HSE06 hybrid DFT predicts that a neutral Cu monovacancy in BaPd2Cu3 (space group P6/mmm, No. 191) (cell size N_atoms = 36) has a density of states within about 0.4 eV of the Fermi level of 0.244 states/eV per atom.